DFT results

* InGaZnO₄ (amorphous), Zn atom (bonded to 4 O and 1 H; to 4 O without the defect; 1.90 Å from the defect) at an O vacancy holding one H (charge -1; as H on metal; the missing O was bonded to 1 In and 3 Zn; nearest metals In at 1.4 Å, Zn at 2.2 Å, Zn at 2.4 Å, Zn at 3.0 Å and In at 3.2 Å): HSE06 on r2SCAN geometries (remark: such values missed their lab check; a learned potential made the glass; metals trap two of the electrons, and in HSE06 such forms are almost never as stable as charge +1; includes a lasting rearrangement of the glass) quadrupole coupling C_Q of ⁶⁷Zn -12.4 MHz